Simulation summary

We ran r2SCAN meta-GGA on a Mg-for-Ir substitution in Cr₃Ir (Pm3̄n) (Mg doping level: 12.5%) and found that its electronic density of states near the Fermi level (within about 0.4 eV) is 1.192 states/eV per atom.

We ran DFT (PBEsol) on Zn substituting for Al (site 1 of 3) in Ga3Al3P5Sb (P3m1) (1 in 9) and found that its electronic density of states near the Fermi level (within about 0.4 eV) is 0.052 states/eV per atom.

When TaV₅Ni₂ (P4̄m2) is calculated with SOGGA, the electronic density of states near the Fermi level (within about 0.4 eV) is 1.296 states/eV per atom and the energy of mixing ΔE_mix (reference states: Ta₃Ni and V₃Ni, both in space group Pm3̄n) is 26.27 meV per atom.

We ran DFT (PBEsol) on C40 TiSi2 (P6222) and found that its electronic density of states near the Fermi level (within about 0.4 eV) is 0.426 states/eV per atom.

When a Ta-for-Ti substitution in TiPdGe (P31m) (1 in every 9 substituted) is calculated with r2SCAN meta-GGA, the electronic density of states near the Fermi level (within about 0.4 eV) is 0.545 states/eV per atom.

When a neutral Ga vacancy defect (9-fold site) in Ag₆InGa₈ (R3̄) (periodic cell with 30 atoms) is calculated with BEEF-vdW, the electronic density of states near the Fermi level (within about 0.4 eV) is 0.316 states/eV per atom.

When a Sr-for-Ba substitution in Ba₂Zn₃In₄Sn (P4̄m2) (Sr doping level: 10%) is calculated with rMS-RPBEl, the electronic density of states near the Fermi level (within about 0.4 eV) is 0.388 states/eV per atom.

When a Si-for-Ga substitution in SrMnGa₂Ge (P2/m) (1 in every 12 substituted) is calculated with DFT (PBEsol), the electronic density of states near the Fermi level (within about 0.4 eV) is 0.500 states/eV per atom, the spin polarization near EF is 11.42 %, the net spin magnetization integrated over the cell is 1.606 Bohr magnetons and the maximum local spin moment is 0.664 Bohr magnetons.

When Si substituting for Ge in BaIn4Ge2 (P42/mnm) (1 in 8) is calculated with HSE12, the electronic density of states near the Fermi level (within about 0.4 eV) is 0.397 states/eV per atom.

We ran OFR2 on a Ta-for-W substitution in WV₂O₆ (P4₂/mnm) (1 in every 4 substituted) and found that its electronic density of states near the Fermi level (within about 0.4 eV) is 0.388 states/eV per atom, its spin polarization near EF is 92.88 %, its net spin magnetization integrated over the cell is 15 Bohr magnetons and its maximum local spin moment is 1.736 Bohr magnetons.

When Ca3NTe (Pm-3m) is calculated with AM05, the electronic density of states near the Fermi level (within about 0.4 eV) is 0.459 states/eV per atom.

We ran HSE06 hybrid DFT on a neutral Bi interstitial in BaPd₂Bi₃ (R3̄m) (periodic cell with 24 atoms) and found that its electronic density of states near the Fermi level (within about 0.4 eV) is 0.265 states/eV per atom.

We ran HSE06 hybrid DFT on a Ni-for-Cu substitution (site 3 of 3) in Cu₅Si₂S₇ (P1) (1 in every 10 substituted) and found that its electronic density of states near the Fermi level (within about 0.4 eV) is 0.202 states/eV per atom, its spin polarization near EF is -24.30 %, its net spin magnetization integrated over the cell is 2.993 Bohr magnetons and its maximum local spin moment is 1.571 Bohr magnetons.

We ran r2SCAN+SOC on SnGe₆Si (Cm) and found that its electronic density of states near the Fermi level (within about 0.4 eV) is 0.033 states/eV per atom.

When a Zn-for-Sn substitution in HfPd₉Sn₂ (P4/mmm) (1 in every 4 substituted) is calculated with r2SCAN meta-GGA, the electronic density of states near the Fermi level (within about 0.4 eV) is 0.417 states/eV per atom.

When VZn₃Ga₃ (R3̄m) is calculated with r2SCAN meta-GGA, the electronic density of states near the Fermi level (within about 0.4 eV) is 0.273 states/eV per atom.

When Y₄Hf₂As₅P (Cm) is calculated with DFT (PBEsol), the electronic density of states near the Fermi level (within about 0.4 eV) is 0.280 states/eV per atom and the energy of mixing ΔE_mix (reference states: Y₂HfP₃ and Y₂HfAs₃, both in space group P3̄m1) is -0.919 meV per atom.

We ran DFT-LDA on PdAu₇ (Fm3̄m) and found that its electronic density of states near the Fermi level (within about 0.4 eV) is 0.313 states/eV per atom.

When Pb substituting for Ag in PtAgCu5Al (R3m) (1 in 4) is calculated with DFT (PBEsol), the electronic density of states near the Fermi level (within about 0.4 eV) is 0.329 states/eV per atom.

We ran GAM on a Pd-for-Ag substitution (site 1 of 3) in Ag₅Cu₂ (R3̄m) (1 in every 20 substituted) and found that its electronic density of states near the Fermi level (within about 0.4 eV) is 0.284 states/eV per atom.

When a Cd-for-Hf substitution (14-fold site) in Hf₃AlN (Cmcm) (1 in every 18 substituted) is calculated with rev-vdW-DF2, the electronic density of states near the Fermi level (within about 0.4 eV) is 0.520 states/eV per atom.

We ran r2SCAN meta-GGA on Ti₄VGa₃ (I4/mcm) (remark: doubtful) and found that its electronic density of states near the Fermi level (within about 0.4 eV) is 0.695 states/eV per atom, its spin polarization near EF is -0.64 % and its maximum local spin moment is 0.839 Bohr magnetons.

We ran MGGAC on a neutral Cr-on-Nb antisite in Nb2CrFe3 (R-3m) (24-atom cell) (remark: doubtful) and found that its electronic density of states near the Fermi level (within about 0.4 eV) is 0.903 states/eV per atom, its spin polarization near EF is 0.04 %, its net spin magnetization integrated over the cell is 24.17 Bohr magnetons and its maximum local spin moment is 2.979 Bohr magnetons.

We ran HSE06 hybrid DFT on a Cu-for-Pt substitution in ZrPt₂Ag (I4/mmm) (1 in every 16 substituted) and found that its electronic density of states near the Fermi level (within about 0.4 eV) is 0.301 states/eV per atom.